compound	symmetry	case	functional	remark	result
HfZrO4 (hafnium zirconium oxide)	Pc, no. 7	defect pair of a Sc-for-Hf substitution and a Sc-for-Hf substitution, polar orthorhombic phase, Hf and Zr in alternate (001) planes, charge -1, spin 1/2, about C1 symmetry, nucleus: Zr with 7 O at 2.04 to 2.25 Å, 2.25 Å from the atom with the most spin	DD-PBE0 on HSE06 geometries	this charge is never the stable one; the isotropic part is numerically unsure by about 3 MHz; the isotropic part lacks core polarization	⁹¹Zr Fermi contact term A_iso 8.40 MHz
fluorinated α-Al2O3(0001) with 10.2 F/nm²	-	ligand transfer F* + Al(CH3)3 → CH3* + AlF(CH3)2, which hands CH3 to a top Al atom (originally bonded to 2 O and 2 F; already with 2 CH3 in place of as many F), 1.37 nm² cell	HSE06-D3(BJ)//r2SCAN+rVV10	not checked against measurements; a state may be metastable; the starting surface has a lower form	net reaction energy including product desorption, relative to the separated reactants, for the lowest-energy surface form found 1.12 eV
aluminum- and hydrogen-doped HfO2 in the nonpolar Pbcn o-phase (3.12% of cation sites and 1.56% of anion sites, respectively)	-	stress-free, one quasi-random Hf31AlO63H cell	r2SCAN+rVV10	-	effective coordination number of Al 5.0; mean bond length around Al 1.895 Å; effective coordination number of Hf 5.8; mean bond length around Hf 2.079 Å; effective coordination number of O 2.9; mean bond length around O 2.072 Å
O vacancy decorated with 2 H atoms in the interfacial region of amorphous Al2O3 on monolayer WSe2	-	1.7 Å into the amorphous Al2O3 from interface 1	TASK	one site in one model; one charge is only metastable; the passivant doesn't stay bonded at the defect; a nearby site is lower; a lower state of another sort isn't counted; includes a wider rearrangement of the stack; an unsure charge correction; the same calculation in HSE06 missed its lab check	trap energy above the valence band of 1L WSe2, +4/+2 transition -0.49 eV
an S vacancy with added N near the interface of amorphous HfO2 on monolayer WS2	-	1.5 Å into the monolayer WS2 from interface 1	r2SCAN+rVV10	one site in one model; one charge is only metastable; the same calculation in HSE06 missed its lab check	trap energy above the valence band of 1L WS2, +1/0 transition -0.01 eV
zinc blende GaN with Fe on 8.33% of the cation sites	-	stress-free, one quasi-random Ga44Fe4N48 cell	r²SCAN	the same calculation in HSE06 missed its lab check; an electronic state is unsure	calculated E_g (counting any defect levels) 1.10 eV
OSG (SiCOH) with a Si-CH2-Si to Si-O-Si ratio of 1:3 (Si32C16O48H32 cell)	-	reaction Si-C + CH3OH → Si-OCH3 + H-C of one molecule with one Si-C bond, at one 1.84 Å bond picked for a low product, with the attacked Si bonded to 3 O and 1 C, and the leaving C to 2 H and 2 Si at angles of 106°, 111° and 117° to the bond	r2SCAN+rVV10	barely checked against measurements; the glass is a bond-switching model; probably about 0.2 eV too low, to judge by coupled cluster on molecules	saddle-point energy (isolated molecule + pristine glass taken as zero) 1.60 eV; transition-state energy above the molecule's lowest state beside the bond 2.28 eV
zinc-blende SiGe	F-43m	Re on Si's site, an ordered alloy, charge 0, spin 1/2, about D2d symmetry, nucleus: Si with 4 Ge at 2.40 to 2.41 Å, 3.93 Å from the atom with the most spin, mean of 8 alike	r2SCAN on HSE06 geometries	-	Voronoi spin population of the atom 0.021 electrons